DFT results

| Formula | Space group | System | Method | Remark | Mean distance to the nearest neighbour [Å] | Distance between the film's outermost nuclei [Å] | Shortest distance between two atoms [Å] |
|---|---|---|---|---|---|---|---|
| (10-11)-oriented Pu2O2S surface | P-3m1, #164 | 8.8 Å thick film | GGA-PBEsol | - | 2.312 | 7.752 | 2.125 |
| Nb4VGa3 intermetallic | I4/mcm, #140 | (101) facet, 11.1 Å thick film | r²SCAN | - | 2.607 | 9.932 | 2.326 |
| francium rubidium manganese fluoride (FrRbMnF6) | F-43m, #216 | (110) facet, 12.5 Å thick film | HSE | - | 2.077 | 11.62 | 1.790 |
| SrMgAgAl2 intermetallic | Imm2, #44 | (010) facet, 6.8 Å thick film | r²SCAN | - | 2.788 | 4.925 | 2.547 |
| FeCoNi3 intermetallic | I4mm, #107 | (100) facet, 3.7 Å thick film | r²SCAN | - | 2.321 | 2.307 | 2.184 |
| (100)-oriented Ga5As3Sb2 surface | I-4m2, #119 | 6.2 Å thick film | HSE | - | 2.502 | 4.843 | 2.453 |
| barium thulium copper oxide (Ba2TmCu3O6) | P4/mmm, #123 | (101) facet, 7.3 Å thick film | GGA-PBEsol | - | 2.009 | 5.928 | 1.773 |
| indium gold zirconium telluride (InAuZrTe3) | P21/m, #11 | (010) facet, 6.1 Å thick film | GGA-PBEsol | - | 2.774 | 5.398 | 2.645 |
| PdPb2 intermetallic | I4/mcm, #140 | (100) facet, 6.9 Å thick film | r²SCAN | - | 2.772 | 5.308 | 2.756 |
| hafnium zirconium nitride (Hf2ZrN) | Cmmm, #65 | (100) facet, 7.2 Å thick film | r²SCAN | - | 2.237 | 5.165 | 2.185 |
| IrPt4Pd3 intermetallic | I4/mmm, #139 | (100) facet, 9.7 Å thick film | r²SCAN | - | 2.704 | 7.892 | 2.661 |
| In2Ga3PSb4 | R3m | (11-20) surface, 6.5 Å film | r²SCAN | - | 2.616 | 5.281 | 2.321 |
| CaFeNiSi2 | I-4m2 | (100) surface, 11.6 Å film | r²SCAN | doubtful | 2.415 | 10.09 | 2.217 |
| Au2GaSb | I-42d | (110) surface, 11.2 Å film | GGA-PBEsol | - | 2.594 | 10.72 | 2.477 |
| calcium tungsten nitride (Ca2W2N5) | C2/m, #12 | (001) facet, 11.4 Å thick film | r²SCAN | - | 1.978 | 10.27 | 1.761 |
| Ti2CrIr intermetallic | Fm-3m, #225 | (110) facet, 8.6 Å thick film | r²SCAN | - | 2.600 | 6.600 | 2.529 |